First-principles data

r2SCAN meta-GGA predicts that BaIn3Bi [I4mm] has a density of states within about 0.2 eV of the Fermi level of 0.378 states/eV per atom, an elastic constant C11 of 36.24 GPa, an elastic constant C12 of 38.10 GPa, an elastic constant C13 of 28.70 GPa, an elastic constant C33 of 48.93 GPa and an elastic constant C44 of -2.82 GPa.

r2SCAN meta-GGA gives a (010) slab of TaIr5 [Cmmm, no. 65] (5.8 Å film) a density of states within about 0.2 eV of the Fermi level of 0.871 states/eV per atom.

MGGAC predicts that PbCl3 [Fm-3m, no. 225] has a hole mass (harmonic mean over directions) of 0.654 m_e.

r²SCAN+rVV10 gives a sheet of ZnIn2S4 (remark: doubtful) a work function of 4.12 eV.

WC predicts that ordered Ba0.5Sr0.5ZrO3 [Imm2, no. 44] (remark: doubtful: it includes the strain energy of another functional's geometry) has a formation energy of -3.38 eV per atom.

DFT (PBEsol) gives Mg2InGa [P4/mmm] a density of states within about 0.4 eV of the Fermi level of 0.379 states/eV per atom.

DD-RSH-CAM predicts that a neutral Ga vacancy in CsGaBr4 [Pnma] (24-atom cell) has a theoretical gap between filled and empty levels of 3.685 eV, a net spin moment of the cell of 1 μB and a largest spin moment on one atom of 0.379 μB.

vdW-DF2 gives a (101) slab of LaNi4Zn2 [I4/mmm, no. 139] (11.7 Å film) (remark: doubtful: it includes the strain energy of another functional's geometry) a surface energy of 1.06 J/m².

SevenNet-0 (machine-learned potential) predicts that Y3AlO [R-3m, no. 166] has a volume of 21.2 Å³ per atom.

r2SCAN meta-GGA gives Pd substituting for Rh in ScRh2CoC [P4/mmm] (1 in 12) a density of states within about 0.4 eV of the Fermi level of 0.396 states/eV per atom.

HSE06 hybrid DFT gives a (010) slab of Sc2Fe2CSn2 [C2/m, no. 12] (5.1 Å film) (remark: doubtful: it includes the strain energy of another functional's geometry) a surface energy of 1.67 J/m².

r2SCAN meta-GGA predicts that a (11-20) slab of MnRh3Ga2 [P-3m1, no. 164] (6.3 Å film) has a magnetic moment of 0.80 μB per atom.

HSE06 hybrid DFT predicts that AgMnBr3 [C2/m, no. 12] has a magnetic moment of 1.00 μB per atom.

r²SCAN+rVV10 gives In4GeS3 [Pmmn] a volume of 25.4 Å³ per atom.

PET-MAD-S 1.6 (machine-learned potential) gives HfCu4Zn4 [I4/mmm] (remark: doubtful: it relaxed to a cell whose proportions differ from the given one's by over 8%) a formation energy of -0.08 eV per atom.

DFT (PBEsol) gives the (110) surface of Sc5PdNi4 [P4/mmm] (4.5 Å film) a density of states within about 0.2 eV of the Fermi level of 0.793 states/eV per atom.